Simulation summary

Formula, Symmetry, Theory, R2SCAN gap with the coupling [eV]
BaSrZnF6, P-31c, r²SCAN with spin–orbit coupling, 5.78
Na₅SbS₄Cl₂, Amm2, r²SCAN with spin–orbit coupling, 2.64
genthelvite (Zn₄Be₃Si₃O₁₂S), -, r²SCAN with spin–orbit coupling, 4.71
GeTeBr, C2/m, r²SCAN with spin–orbit coupling, 0.90
SrLa2PtO5, P4/mbm, r²SCAN with spin–orbit coupling, 2.71
PbPt(PO₄)₂, C2/m, r²SCAN with spin–orbit coupling, 2.00
ordered MgTe₀.₅Se₀.₅, I4̄2d, r²SCAN with spin–orbit coupling, 2.89
Cs₂Na₂ZrTe₄, C222, r²SCAN with spin–orbit coupling, 2.04
CaTeO4, I41/a, r²SCAN with spin–orbit coupling, 2.96
GaSeBr₇, Pc, r²SCAN with spin–orbit coupling, 2.32
C₅H₄N₂O₅Pb, P2₁/c, r²SCAN with spin–orbit coupling, 3.55
C₁₇H₁₇ClO₄, P1̄, r²SCAN with spin–orbit coupling, 2.57
K₂Zn₃SnP₄, Cm, r²SCAN with spin–orbit coupling, 0.46
NaAgPdCl₆, P4₂nm, r²SCAN with spin–orbit coupling, 0.62
CaSe₄Br₆, P1̄, r²SCAN with spin–orbit coupling, 1.66
SrAc2S4, I-42d, r²SCAN with spin–orbit coupling, 2.86